Calculated properties

Task: estimate the r²SCAN+rVV10 result for a gain peak (mostly the Si-H stretch of SiH3 bonded to O; the higher in wavenumber of 2 such) in the infrared difference spectrum (after less before, reacting groups only, field normal to the surface, 20 cm-1 line width) of the step O-H* + SiH3(NiPr2) → O-SiH3* + HNiPr2 on α-cristobalite SiO<sub>2</sub>(101) with a single-silanol density of 4.9 nm⁻² (A<sub>cell</sub> = 1.6 nm²) (remark: such values missed their lab check in r2SCAN+rVV10; the product may have lower forms).
Answer: harmonic wavenumber 2239 cm-1

Task: estimate the RPBE//rev-vdW-DF2 result for the reaction Ru(EtCp)* + H* → Ru* + EtCpH* on Ru(10-11) (EtCpH: 1-ethylcyclopentadiene) (remark: this method puts whole depositions too far uphill).
Answer: reaction energy (each species adsorbed separately) 1.21 eV

Task: estimate the r²SCAN + one-dimensional multiphonon theory with HSE06 coupling result for a substitutional Rh impurity at the Hf site in monoclinic HfO<sub>2</sub> (overall spin moment 2 μB when the defect charge is +1, 1 μB when it is 0) (remark: the spin is unsure; the host also self-traps holes; such values missed their lab check badly, and real capture can be far faster).
Answer: direct multiphonon capture cross-section at 300 K (hole capture at charge 0) 3.6e-16 cm²

Q: What does PBEsol ΔSCF on r²SCAN+rVV10 geometries give for an F atom (bonded to C; one of 6 alike) of intact adsorbed hexafluoroacetylacetone (enol) on Rh(111) (clean surface) (adsorbed at a surface density of 1.01 × 10¹⁴ per cm²) (remark: its lab check passed, but had no case like this)?
A: The core-level F 1s binding energy (from the Fermi level, calibrated to one measured line) is 686.86 eV.

Task: estimate the DFT (PBEsol) result for the (6 -1 1) facet of RuAl (No. 221) (unreconstructed, vicinal to Al-ended (100), lowest-energy edge termination in PBEsol at midway chemical potentials, whose least coordinated atom is Al with 6 neighbours, stoichiometric) (remark: not checked against measurements).
Answer: surface energy (chemical potentials midway between the pure elements' limits) 1.72 J/m2

Task: estimate the optB88-vdW//rev-vdW-DF2 result for CH<sub>3</sub>CH<sub>2</sub>OH* on Co(0001) (remark: the same calculation in rev-vdW-DF2 missed its lab check).
Answer: adsorption energy (negative if bound) -0.70 eV and formation energy (against CH4(g), H2O(g) and H2(g)) 0.95 eV

Task: estimate the ωB97M-V//ωB97X-D3(BJ) result for the gas-phase reaction HfCl4 + Si(OSiH3)3 → HfCl3 + SiCl(OSiH3)3 (second reactant: a molecular model of an E′ centre, which is a threefold Si with an unpaired electron; surface modeled: silica) (remark: another of the model's groups binds in the highest saddle, which may lie too low).
Answer: Eckart tunneling factor at the highest transition state (100 °C) 1, Eckart tunneling factor at the highest transition state (200 °C) 1, Eckart tunneling factor at the highest transition state (300 °C) 1 and Eckart tunneling factor at the highest transition state (400 °C) 1

Task: estimate the r²SCAN with HSE06 band edges result for a substitutional Zr impurity at the Al site in ordered Sc<sub>0.125</sub>Al<sub>0.875</sub>N (No. 8) (atomically ordered alloy, substitution at the 2a Wyckoff site, 4 neighbouring N atoms, average site–N distance 1.91 Å) (remark: this method missed its lab check on levels).
Answer: zero phonon line (hole capture at charge 0) 4.31 eV, relaxation energy (hole capture at charge 0) 0.83 eV, mean phonon energy (hole capture at charge 0) 73 meV, lower bound on the Huang Rhys factor (hole capture at charge 0) 11.3, classical barrier to nonradiative capture (hole capture at charge 0) 3.66 eV and emission width at 300 K (hole capture at charge 0) 0.62 eV

Q: What does HISS give for H_i near the interfaces of the HfO<sub>2</sub>/SiO<sub>2</sub>/Si(110) stack (2.3 Å into the amorphous HfO2 from interface 3, the second interface of SiO2 with HfO2, bonded to 1 O at charge +1, bonded to 3 Hf at charge -1) (remark: one site in one model; one charge is only metastable; the same calculation in HSE06 missed its lab check)?
A: The transition level above valence band of Si (0/-1) is -0.29 eV.

Q: What does ωB97M-V without VV10//ωB97X-D3(BJ) give for gaseous W(CO)4(CNMe) (name: tetracarbonyl(methyl isocyanide)tungsten) (remark: not checked against measurements)?
A: The mean static electronic polarizability is 23.5 Å³.

Q: What does HSE06 ΔSCF on r²SCAN+rVV10 geometries give for an O atom (bonded to H and C, and to Ge of the surface) of intact adsorbed iPrOH on bare Ge(100), with buckled dimers (p(2×2)) (coverage 0.78 per nm²) (remark: not checked against measurements)?
A: The core-level O 1s binding-energy shift (relative to O bonded to H and C in gaseous iPrOH) is -0.12 eV.

Task: estimate the r²SCAN+rVV10 result for magnesium- and hafnium-codoped wurtzite GaN, with 8.33% and 8.33% of cation sites occupied, respectively (stress-free, Ga<sub>40</sub>Mg<sub>4</sub>Hf<sub>4</sub>N<sub>48</sub> SQS supercell, one configuration) (remark: not checked against measurements).
Answer: longitudinal sound speed along c at open circuit 7.32 km/s

Task: estimate the r²SCAN-D4/SMD//B3LYP-D4 with no outer waters and a literature proton hydration energy result for the formation of neutral [In(OH)<sub>3</sub>(H<sub>2</sub>O)<sub>3</sub>] and H⁺ from the [In(OH)<sub>2</sub>(H<sub>2</sub>O)<sub>4</sub>]⁺ cation in water (remark: the same calculation in ωB97M-V/SMD missed its lab check; the method's mean absolute error on like measurements is 4.0 log units).
Answer: pKa at 25 °C 7.3

Q: What does RPBE give for interstitial H at the metastable form of the coincidence interface of Al-terminated θ-CuAl2(001) with N-terminated WC-type TaN(0001) (interfacial solute density of one atom per 1.08 nm², 3:15 surface cells in coincidence at 15°, TaN side strained by 0.1% and -3.7%) (remark: the same calculation in r2SCAN missed its lab check; an idealized interface, with no sites tried inside the TaN; the clean interface may be only metastable; a lower structure may exist; the fracture surfaces are metastable; the conductor would break within itself first)?
A: The Rice-Wang change in the work of separation per solute atom (negative if embrittling) (solute on the TaN fracture surface) is -1.10 eV.

Q: What does r2SCAN meta-GGA give for a pair made of an interstitial O atom and a substitutional B atom in diamond cubic Si (charge -1, C1 but nearly Cs symmetry, local vibrational mode: the 2nd highest of 5)?
A: The harmonic wavenumber is 683 cm-1, the harmonic wavenumber (64-site cell, one k-point) is 684 cm-1, the harmonic wavenumber (¹⁰B in place of ¹¹B at the defect's B) is 708 cm-1 and the harmonic wavenumber (³⁰Si in place of ²⁸Si at a Si 1.62 Å from the defect's O) is 680 cm-1.

Task: estimate the HSE06 on r²SCAN geometries result for heavily doped InGaZnO<sub>4</sub> (R3m) in which 3.1×10²¹ zirconium atoms per cm³ replace 25% of the zinc atoms (Ga and Zn on separate crystal planes, periodically arranged neutral dopants, cell fixed to the undoped r2SCAN one, spin-orbit interaction omitted) (remark: this method missed its lab check).
Answer: optical effective mass of the electrons 0.734 m_e and unscreened plasma energy 3.39 eV

Q: What does PBE0-D3(BJ) give for the gas-phase reaction BeF2 → BeF + F (remark: not checked against measurements)?
A: The bond dissociation enthalpy at 298 K is 669.0 kJ/mol and the reaction entropy at 298 K and 1 bar is 137 J/(mol K).

Q: What does DFT (PBEsol) give for a single Cu adatom on Mo(110) with Co in a quarter of its top layer (remark: not checked against measurements; the added element's arrangement is assumed)?
A: The hopping diffusion barrier in the easiest direction is 0.567 eV and the barrier for exchange with a surface atom is 1.173 eV.

Task: estimate the r2SCAN meta-GGA result for Y<sub>3</sub>Cu<sub>4</sub>Sn<sub>4</sub> (No. 71) (crystal structure from r²SCAN, cell edges a, b, c in order of increasing length).
Answer: ballistic conductance per area (across the (001) plane) 0.171 ×10¹⁵ S/m², ballistic conductance per area (across the (100) plane) 0.264 ×10¹⁵ S/m², ballistic conductance per area (across the (010) plane) 0.198 ×10¹⁵ S/m², ballistic conductance per area (across the (110) plane) 0.263 ×10¹⁵ S/m², ballistic conductance per area (across the (101) plane) 0.261 ×10¹⁵ S/m² and ballistic conductance per area (across the (011) plane) 0.201 ×10¹⁵ S/m²

Task: estimate the LAK ΔSCF on r²SCAN geometries result for an O atom (neighbours Ga at 1.80 Å (which has 4 O), Ga at 1.85 Å (4 O), In at 2.16 Å (6 O); 3.65 Å from the defect) at an O vacancy holding one H (charge +1; as H on metal; the missing O was bonded to 1 In, 1 Ga and 2 Zn; nearest metals Zn at 1.8 Å, In at 2.2 Å, Zn at 2.3 Å, Zn at 3.0 Å and Ga at 3.1 Å) in InGaZnO<sub>4</sub> (amorphous, quench rate = 3 K/ps) (remark: not checked against measurements; a learned potential made the glass; without the cell's charged background, about 0.2 eV higher per unit of positive charge).
Answer: core-level O 1s binding-energy shift (relative to its element's mean in the defect-free film) 0.02 eV

Task: estimate the r²SCAN + Boltzmann transport with a constant relaxation time result for ScSn<sub>2</sub> (No. 141) (r²SCAN geometry) (remark: this method missed its lab check on Hall coefficients for a constant mean free path; so anisotropic that a polycrystal's value can lie far from the mean).
Answer: ordinary weak-field Hall coefficient at 295 K (negative if electron-like) (field along a) -2.87 ×10⁻¹⁰ m³/C, ordinary weak-field Hall coefficient at 295 K (negative if electron-like) (field along c) -0.721 ×10⁻¹⁰ m³/C and ordinary weak-field Hall coefficient at 295 K (negative if electron-like) (averaged over directions) -2.15 ×10⁻¹⁰ m³/C

Task: estimate the r²SCAN on r²SCAN+rVV10 geometries result for a surface N atom (bonded to H and Si, and to Zr of the adsorbate; accepting an H bond from N, donating an H bond to N; 0.1 Å above the adsorbate-free surface's top heavy atom) beside the adsorbed product of the step N-H* + ZrCp(NMe2)3 → N-Zr(C5H5)(NMe2)2* + HNMe2 on β-Si3N4(0001) with 6.0 NH2 and 6.0 NH per nm² (coverage 0.67 per nm²) (remark: the product may have lower forms).
Answer: Bader charge of N (ground state) -1.83 e and Bader charge of N (with the core hole, counting its charge) -1.50 e

Task: estimate the r²SCAN on r²SCAN+rVV10 geometries result for a surface Al atom (bonded to 3 N, and to C of the adsorbate; level with the adsorbate-free surface's top heavy atom) beside reacted AlMe3 (split into C2H6Al (on Al and N) and CH3 (on Al)) on pristine AlN (10-10) facet (adsorbed at a surface density of 1.08 × 10¹⁴ per cm²) (remark: other products may be lower).
Answer: Bader charge of Al (ground state) 2.39 e and Bader charge of Al (with the core hole, counting its charge) 2.61 e

Q: What does PBEsol on r²SCAN+rVV10 geometries give for a free-standing (001) film of 6 cation layers cut from polar orthorhombic (Pca21) HfO2 (polar axis c, 1×2 cell, with 2 × (OH⁻ added on the positive face and H⁺ added on the negative face), doped with 2 Al for Hf and 1 O vacancy per 52 Å² cell, dopants in the outermost cation layer at the polarization's negative face) (remark: not checked against measurements)?
A: The solution energy (taking up corundum and giving off monoclinic HfO2) is -0.006 eV per Al.